DFT results

r2SCAN gives monoclinic AlNbO4 (C2/m) (-0.8% uniaxial strain along [010]) a longest distance from Al to its first shell of neighbours of 1.971 Å and a mean transverse strain of 0.216 %.
HSE06 predicts that InGaAl8As4P6 (Pm) (+0.75% biaxial strain in the (001) plane) has a longest distance from Al to its first shell of neighbours of 2.467 Å and a strain normal to the (001) plane of -0.377 %.
r2SCAN gives TiAg$_6$Al$_5$ (Cmmm, orthorhombic) (+0.5% biaxial strain in the (001) plane) a longest distance from Al to its first shell of neighbours of 2.962 Å and a strain normal to the (001) plane of -0.753 %.
r2SCAN gives Ta16AlGa (C2/m) (at 5 GPa) a longest distance from Al to its first shell of neighbours of 3.385 Å and a change in volume of -2.414 %.